BiNiB3O7 (Aem2)
functional: r2SCAN+U
splitting between the top valence band and the next same-spin band: 0.00 eV

rhombohedral VGaSc2O6 (R3)
functional: r2SCAN+U
splitting between the top valence band and the next same-spin band: 0.02 eV

CuCoTeO6 (Pc)
functional: r2SCAN+U
splitting between the top valence band and the next same-spin band: 0.00 eV

cubic Cr4GaNiSe8 (F-43m)
functional: r2SCAN
splitting between the top valence band and the next same-spin band: 0.00 eV